Relaxed structures from a DFT study of pyridine adsorbed on α-cristobalite SiO2(101) with 4.9 Cl per nm²

They can include metastable forms and reference structures, such as a clean host or a free molecule. Learned potentials proposed many of the starting structures, and made any amorphous part.

A slab (C5Cl8H13NO56Si32), relaxed in r2SCAN+rVV10 with the first 40 atoms held:
115
Lattice="12.8567 0 0 -2.0524 12.6918 0 0 0 30" pbc="T T F"
H 7.08 2.814 5
H 3.353 5.987 5
H -0.375 9.16 5
H 8.755 12.333 5
H 1.73 0.184 5.474
H 10.859 3.357 5.474
H 7.132 6.53 5.474
H 3.405 9.703 5.474
O 5.86 1.102 6.332
O 2.133 4.275 6.332
O 11.262 7.448 6.332
O 7.535 10.621 6.332
Si 6.589 2.542 6.355
Si 2.862 5.715 6.355
Si -0.866 8.888 6.355
Si 8.264 12.061 6.355
Si 2.254 0.294 6.843
O 9.267 0.518 6.773
Si 11.383 3.467 6.843
O 5.539 3.691 6.773
Si 7.656 6.64 6.843
O 1.812 6.864 6.773
Si 3.929 9.813 6.843
O 10.941 10.037 6.773
O 0 2.816 6.898
O 9.129 5.989 6.898
O 5.402 9.162 6.898
O 1.675 12.335 6.898
Si 5.232 0.017 7.345
O 2.383 1.84 7.29
Si 1.505 3.19 7.345
O 11.512 5.013 7.29
Si 10.634 6.363 7.345
O 7.785 8.186 7.29
Si 6.907 9.536 7.345
O 4.058 11.358 7.29
O 7.806 2.577 7.414
O 4.078 5.75 7.414
O 0.351 8.923 7.414
O 9.48 12.096 7.414
Si 9.104 1.718 7.841
Si 5.376 4.893 7.843
Si 1.649 8.063 7.845
Si 10.778 11.238 7.841
O 10.407 2.675 7.866
O 6.681 5.845 7.865
O 2.952 9.02 7.866
O -0.775 12.193 7.866
O 5.261 0.641 8.835
O 1.543 3.813 8.837
O 10.663 6.991 8.834
O 6.943 10.182 8.829
O 8.905 1.111 9.321
O 5.172 4.302 9.329
O 1.46 7.453 9.328
O 10.576 10.63 9.32
Si 4.765 0.379 10.347
O 5.749 8.414 10.297
Si 6.445 9.873 10.333
O 0.33 2.112 10.399
Si 1.063 3.549 10.355
O 9.489 5.268 10.403
Si 10.187 6.721 10.351
O 1.984 11.63 10.393
O 11.054 0.607 10.78
Si 9.573 1.249 10.785
O 3.719 1.526 10.776
O 7.333 3.799 10.761
Si 5.846 4.434 10.792
O 0.015 4.701 10.784
O 3.604 6.966 10.81
Si 2.127 7.611 10.793
O 9.13 7.853 10.798
O -0.141 10.12 10.787
Si -1.614 10.781 10.784
O 5.384 10.996 10.808
O 9.708 2.8 11.218
O 5.979 5.979 11.245
O 2.261 9.167 11.197
O -1.462 12.334 11.198
Si 12.535 0.963 11.317
Si 8.809 4.13 11.315
Si 5.099 7.326 11.3
Si 1.342 10.481 11.317
O 6.03 0.431 11.351
O 2.314 3.619 11.371
O 11.45 6.808 11.352
O 7.69 9.935 11.361
O 8.633 0.456 11.821
Si 3.583 2.741 11.844
O 4.941 3.605 11.828
Si -0.143 5.925 11.824
O 1.181 6.843 11.85
Si 8.976 9.085 11.833
O 10.292 10.014 11.832
Si 5.245 12.246 11.827
Cl 12.448 1.565 13.247
Cl 8.703 4.741 13.245
Cl 5.114 8.125 13.155
Cl 1.261 11.068 13.251
Cl 3.303 1.975 13.687
Cl -0.468 5.24 13.695
Cl 8.722 8.419 13.721
Cl 4.957 11.632 13.727
H 5.577 4.268 14.177
N 3.768 5.25 14.176
H 2.03 6.332 14.367
C 4.96 4.982 14.714
C 2.99 6.119 14.824
C 5.424 5.563 15.886
C 3.357 6.746 16.008
H 6.407 5.311 16.265
C 4.604 6.466 16.548
H 2.68 7.444 16.484
H 4.93 6.942 17.465

A slab (C5Cl8H13NO56Si32), relaxed in r2SCAN+rVV10 with the first 40 atoms held:
115
Lattice="12.8567 0 0 -2.0524 12.6918 0 0 0 30" pbc="T T F"
H 7.08 2.814 5
H 3.353 5.987 5
H -0.375 9.16 5
H 8.755 12.333 5
H 1.73 0.184 5.474
H 10.859 3.357 5.474
H 7.132 6.53 5.474
H 3.405 9.703 5.474
O 5.86 1.102 6.332
O 2.133 4.275 6.332
O 11.262 7.448 6.332
O 7.535 10.621 6.332
Si 6.589 2.542 6.355
Si 2.862 5.715 6.355
Si -0.866 8.888 6.355
Si 8.264 12.061 6.355
Si 2.254 0.294 6.843
O 9.267 0.518 6.773
Si 11.383 3.467 6.843
O 5.539 3.691 6.773
Si 7.656 6.64 6.843
O 1.812 6.864 6.773
Si 3.929 9.813 6.843
O 10.941 10.037 6.773
O 0 2.816 6.898
O 9.129 5.989 6.898
O 5.402 9.162 6.898
O 1.675 12.335 6.898
Si 5.232 0.017 7.345
O 2.383 1.84 7.29
Si 1.505 3.19 7.345
O 11.512 5.013 7.29
Si 10.634 6.363 7.345
O 7.785 8.186 7.29
Si 6.907 9.536 7.345
O 4.058 11.358 7.29
O 7.806 2.577 7.414
O 4.078 5.75 7.414
O 0.351 8.923 7.414
O 9.48 12.096 7.414
Si 9.104 1.717 7.845
Si 5.376 4.892 7.841
Si 1.649 8.065 7.841
Si 10.778 11.239 7.843
O 10.406 2.674 7.866
O 6.679 5.847 7.866
O 2.952 9.021 7.866
O -0.773 12.191 7.865
O 5.261 0.645 8.834
O 1.54 3.834 8.83
O 10.663 6.986 8.835
O 6.945 10.158 8.837
O 8.915 1.106 9.328
O 5.174 4.283 9.32
O 1.45 7.458 9.321
O 10.573 10.648 9.328
O 0.344 2.07 10.304
Si 1.041 3.528 10.335
Si 10.165 6.725 10.347
Si 4.784 0.377 10.35
O 9.436 5.285 10.394
O 5.728 8.461 10.4
Si 6.465 9.896 10.355
O 2.032 11.617 10.404
O 11.057 0.619 10.813
Si 9.581 1.265 10.794
O 3.727 1.511 10.795
O 7.313 3.773 10.789
Si 5.84 4.436 10.785
O -0.019 4.653 10.806
O 3.598 6.953 10.782
Si 2.117 7.597 10.785
O 9.118 7.872 10.773
O -0.122 10.144 10.759
Si -1.609 10.778 10.791
O 5.417 11.049 10.782
O 9.716 2.821 11.195
O 5.992 5.989 11.197
O 2.253 9.148 11.217
O -1.477 12.323 11.246
Si 12.551 0.978 11.304
Si 8.795 4.134 11.317
Si 5.079 7.31 11.318
Si 1.353 10.477 11.315
O 6.046 0.464 11.352
O 2.286 3.591 11.363
O 11.428 6.777 11.352
O 7.714 9.965 11.372
Si 3.572 2.742 11.833
O 4.887 3.671 11.833
Si -0.16 5.902 11.827
O 1.174 6.806 11.822
Si 8.983 9.086 11.844
O 10.343 9.947 11.826
Si 5.258 12.273 11.823
O 8.633 0.499 11.851
Cl 12.564 1.769 13.163
Cl 4.992 7.908 13.249
Cl 1.244 11.087 13.245
Cl 8.716 4.718 13.253
Cl 3.318 2.072 13.719
Cl -0.445 5.282 13.725
Cl 8.704 8.316 13.684
Cl 4.929 11.586 13.694
H 10.995 10.605 14.163
N 9.181 11.576 14.166
H 7.434 12.643 14.362
C 10.372 11.309 14.706
C 8.393 12.431 14.821
C 10.826 11.879 15.888
C 10.802 0.353 16.015
H -1.048 11.629 16.269
H 10.117 1.039 16.498
C 12.048 0.074 16.558
H 12.366 0.54 17.483

A slab (C5Cl8H13NO56Si32), relaxed in r2SCAN+rVV10 with the first 40 atoms held:
115
Lattice="12.8567 0 0 -2.0524 12.6918 0 0 0 30" pbc="T T F"
H 7.08 2.814 5
H 3.353 5.987 5
H -0.375 9.16 5
H 8.755 12.333 5
H 1.73 0.184 5.474
H 10.859 3.357 5.474
H 7.132 6.53 5.474
H 3.405 9.703 5.474
O 5.86 1.102 6.332
O 2.133 4.275 6.332
O 11.262 7.448 6.332
O 7.535 10.621 6.332
Si 6.589 2.542 6.355
Si 2.862 5.715 6.355
Si -0.866 8.888 6.355
Si 8.264 12.061 6.355
Si 2.254 0.294 6.843
O 9.267 0.518 6.773
Si 11.383 3.467 6.843
O 5.539 3.691 6.773
Si 7.656 6.64 6.843
O 1.812 6.864 6.773
Si 3.929 9.813 6.843
O 10.941 10.037 6.773
O 0 2.816 6.898
O 9.129 5.989 6.898
O 5.402 9.162 6.898
O 1.675 12.335 6.898
Si 5.232 0.017 7.345
O 2.383 1.84 7.29
Si 1.505 3.19 7.345
O 11.512 5.013 7.29
Si 10.634 6.363 7.345
O 7.785 8.186 7.29
Si 6.907 9.536 7.345
O 4.058 11.358 7.29
O 7.806 2.577 7.414
O 4.078 5.75 7.414
O 0.351 8.923 7.414
O 9.48 12.096 7.414
Si 9.104 1.718 7.841
Si 5.376 4.893 7.843
Si 1.649 8.063 7.845
Si 10.778 11.238 7.842
O 10.407 2.675 7.866
O 6.681 5.846 7.865
O 2.952 9.02 7.866
O -0.775 12.193 7.866
O 5.263 0.64 8.835
O 1.543 3.812 8.838
O 10.665 6.991 8.835
O 6.943 10.181 8.83
O 8.905 1.111 9.32
O 5.173 4.302 9.328
O 1.46 7.452 9.327
O 10.577 10.63 9.321
Si 4.764 0.378 10.347
O 5.75 8.414 10.3
Si 6.445 9.873 10.334
O 0.328 2.112 10.4
Si 1.064 3.549 10.356
O 9.489 5.268 10.402
Si 10.189 6.721 10.351
O 1.983 11.629 10.392
O 11.054 0.606 10.78
Si 9.573 1.249 10.784
O 3.717 1.524 10.773
O 7.334 3.798 10.762
Si 5.847 4.431 10.791
O 0.017 4.701 10.786
O 3.604 6.964 10.808
Si 2.127 7.61 10.793
O 9.132 7.853 10.798
O -0.141 10.118 10.788
Si -1.614 10.781 10.785
O 5.385 10.996 10.808
O 9.71 2.8 11.216
O 5.978 5.977 11.246
O 2.263 9.167 11.194
O -1.462 12.334 11.199
Si 12.535 0.963 11.318
Si 8.811 4.13 11.314
Si 5.098 7.324 11.301
Si 1.342 10.48 11.316
O 6.028 0.429 11.352
O 2.314 3.617 11.372
O 11.451 6.806 11.354
O 7.69 9.935 11.361
O 8.631 0.458 11.821
Si 3.583 2.738 11.844
O 4.942 3.6 11.825
Si -0.14 5.926 11.826
Si 8.976 9.085 11.834
O 10.292 10.014 11.833
Si 5.244 12.246 11.827
O 1.183 6.844 11.851
Cl 12.446 1.563 13.248
Cl 8.709 4.742 13.244
Cl 5.107 8.118 13.158
Cl 1.262 11.066 13.251
Cl 3.305 1.967 13.684
Cl -0.461 5.242 13.698
Cl 8.719 8.418 13.72
Cl 4.959 11.63 13.727
H 5.626 4.253 14.128
N 3.809 5.218 14.189
H 2.065 6.278 14.441
C 5.021 4.96 14.687
C 3.042 6.075 14.866
C 5.516 5.541 15.847
C 3.441 6.7 16.04
H 6.513 5.298 16.192
C 4.708 6.432 16.538
H 2.772 7.388 16.543
H 5.058 6.908 17.447

A slab (C5Cl8H13NO56Si32), relaxed in r2SCAN+rVV10 with the first 40 atoms held:
115
Lattice="12.8567 0 0 -2.0524 12.6918 0 0 0 30" pbc="T T F"
H 7.08 2.814 5
H 3.353 5.987 5
H -0.375 9.16 5
H 8.755 12.333 5
H 1.73 0.184 5.474
H 10.859 3.357 5.474
H 7.132 6.53 5.474
H 3.405 9.703 5.474
O 5.86 1.102 6.332
O 2.133 4.275 6.332
O 11.262 7.448 6.332
O 7.535 10.621 6.332
Si 6.589 2.542 6.355
Si 2.862 5.715 6.355
Si -0.866 8.888 6.355
Si 8.264 12.061 6.355
Si 2.254 0.294 6.843
O 9.267 0.518 6.773
Si 11.383 3.467 6.843
O 5.539 3.691 6.773
Si 7.656 6.64 6.843
O 1.812 6.864 6.773
Si 3.929 9.813 6.843
O 10.941 10.037 6.773
O 0 2.816 6.898
O 9.129 5.989 6.898
O 5.402 9.162 6.898
O 1.675 12.335 6.898
Si 5.232 0.017 7.345
O 2.383 1.84 7.29
Si 1.505 3.19 7.345
O 11.512 5.013 7.29
Si 10.634 6.363 7.345
O 7.785 8.186 7.29
Si 6.907 9.536 7.345
O 4.058 11.358 7.29
O 7.806 2.577 7.414
O 4.078 5.75 7.414
O 0.351 8.923 7.414
O 9.48 12.096 7.414
Si 9.103 1.718 7.842
Si 5.376 4.891 7.842
Si 1.649 8.065 7.843
Si 10.778 11.237 7.844
O 10.407 2.674 7.866
O 6.68 5.847 7.866
O 2.954 9.018 7.865
O -0.776 12.193 7.865
O 5.273 0.671 8.825
O 1.54 3.812 8.836
O 10.669 6.989 8.837
O 6.934 10.16 8.836
O 8.904 1.112 9.321
O 5.176 4.288 9.323
O 1.446 7.468 9.328
O 10.584 10.63 9.326
Si 4.763 0.38 10.328
Si 1.042 3.558 10.348
Si 10.172 6.733 10.349
O 1.99 11.626 10.291
O 0.295 2.13 10.401
O 9.444 5.295 10.393
O 5.723 8.461 10.406
Si 6.443 9.904 10.351
O 11.035 0.609 10.801
Si 9.561 1.271 10.788
O 3.712 1.516 10.788
O 7.317 3.79 10.792
Si 5.838 4.439 10.789
O 0.009 4.727 10.76
O 3.583 6.967 10.795
Si 2.111 7.632 10.792
O 9.13 7.887 10.778
O -0.133 10.138 10.806
Si -1.608 10.793 10.792
O 5.398 11.052 10.784
O 9.715 2.827 11.191
O 5.976 5.993 11.207
O 2.262 9.186 11.2
O -1.469 12.35 11.189
Si 12.519 0.971 11.324
Si 8.8 4.145 11.319
Si 5.067 7.316 11.329
Si 1.363 10.52 11.286
O 6.002 0.431 11.362
O 2.293 3.617 11.366
O 11.42 6.801 11.375
O 7.702 9.982 11.36
O 8.603 0.515 11.836
Si 3.568 2.744 11.834
O 4.893 3.66 11.832
Si -0.15 5.935 11.822
O 1.162 6.868 11.848
Si 8.975 9.11 11.825
O 10.299 10.026 11.845
Si 5.237 12.273 11.835
Cl 8.733 4.751 13.248
Cl 1.364 11.255 13.159
Cl 12.451 1.56 13.258
Cl 4.98 7.92 13.257
Cl 3.289 2.093 13.719
Cl -0.425 5.207 13.684
Cl 8.674 8.421 13.698
Cl 4.98 11.594 13.713
H -1.23 8.045 14.27
H 1.131 7.449 14.858
C -0.617 8.716 14.861
H 10.717 10.227 15.082
C 0.691 8.381 15.188
C -1.127 9.924 15.314
C 1.429 9.274 15.956
C -0.305 10.744 16.079
H 2.456 9.044 16.226
N 0.953 10.437 16.401
H -0.673 11.696 16.451
